First-principles data

At the r²SCAN level, Ca3Zn9Ge2 in Immm, No. 71 shows a mean Bader charge (Ca) of 1.36 e, a mean Bader charge (Zn) of -0.29 e and a mean Bader charge (Ge) of -0.74 e.